First-principles data

cubic aluminium arsenide (F-43m, No. 216), interstitial Cu (Cu_i) diffusion, zinc-blende, +1 charge state / DFT-r2SCAN / barrier to long-range migration in three dimensions: 0.37 eV
A15 AlV3(100) surface, a half-occupied layer of V termination above V2Al / DFT-r2SCAN / vacuum work function: 3.95 eV
Ca2NiRuO6 (C2/m), (20-1) surface, ending in half a plane of O over half a plane of Ru, half a plane of O and Ca / DFT-r2SCAN / μ_loc (topmost Ru atoms): 0.76 μ_B
DyMoO4Cl (C2/m), Mo on Dy's site / r2SCAN with HSE06 band edges (remark: 4f levels left out) / (3+/2+) CTL above the VBM: 0.58 eV / (3+/2+) CTL below the CBM: 3.22 eV / (2+/+) CTL above the VBM: 1.34 eV / (2+/+) CTL below the CBM: 2.46 eV / (+/0) CTL above the VBM: 1.72 eV / (+/0) CTL below the CBM: 2.08 eV